Task: estimate the SevenNet-0 (machine-learned potential) result for BaPbH6 (R-3m).
Answer: elastic constant C11 55.46 GPa, elastic constant C12 27.10 GPa, elastic constant C13 6.66 GPa, elastic constant C33 68.92 GPa and elastic constant C44 -1.60 GPa

Task: estimate the GGA-PBE result for cubic perovskite YAlO3 (Pm-3m).
Answer: hole mass (harmonic mean over directions) 0.743 m_e

Q: What does GGA-PBE give for Li2AgCl3 (Immm, No. 71) (+1.6% biaxial strain parallel to (100)) (remark: doubtful)?
A: The hole mass (harmonic mean over directions) is 1.339 m_e.

Q: What does GGA-PBEsol give for CaCu5-type LaCo5 (+2% biaxial strain parallel to (0001))?
A: The strain normal to the (0001) plane is -2.046 %.

Q: What does GGA-PBEsol give for PbMoS4 (Cmmm, No. 65)?
A: The net moment is 0.06 μB per atom.

Task: estimate the r²SCAN result for GeSi5 (P3m1) (at 3 GPa).
Answer: calculated smallest direct gap 1.849 eV

Task: estimate the rSCAN result for Ge5HfN8 (Pm) (remark: doubtful).
Answer: hole mass (harmonic mean over directions) 1.619 m_e

Task: estimate the SevenNet-0 (machine-learned potential) result for ErZrC2 (R-3m).
Answer: energy of formation -0.53 eV per atom

Task: estimate the PET-OMAD-S (machine-learned potential) result for silicon dicarbide (P-3m1, No. 164) (+1% biaxial strain parallel to (0001)) (remark: without LO-TO splitting).
Answer: top optical phonon 1144 cm⁻¹

Task: estimate the r²SCAN+D3(BJ) result for TiMoS4 (P-6m2) (+1.5% biaxial strain in the (0001) plane).
Answer: calculated band gap 0.00 eV

Q: What does LDA give for OsBC (P63mc, No. 186)?
A: The volume is 8.5 Å³ per atom.

Q: What does MACE-MPA-0 (machine-learned potential) give for GeZrO3 (Amm2, No. 38)?
A: The volume is 14.8 Å³ per atom.

Q: What does GGA-PBEsol give for ZrSi3C2Ge2 (R3m) (at 10 GPa)?
A: The change in volume is -6.833 %.

Q: What does rev-vdW-DF2 give for sodium hexafluorobismuthate (Fm-3m, No. 225) (in the unit cell of NaSbF6)?
A: The mean electron mass is 0.93 electron masses.

Q: What does GFN1-xTB (tight binding) give for InB3N4 (P-43m)?
A: The elastic constant C44 is 142.6 GPa, the Poisson's ratio (Hill average) is 0.287, the Vickers hardness (empirical estimate) is 18.66 GPa, the longitudinal speed of sound in a polycrystal is 8.971 km/s, the transverse speed of sound in a polycrystal is 4.902 km/s and the elastic Debye temperature is 807.0 K.

Q: What does SevenNet-0 (machine-learned potential) give for AuPb2Ga2 (Aea2, No. 41) (remark: without LO-TO splitting)?
A: The top optical phonon is 140 cm⁻¹.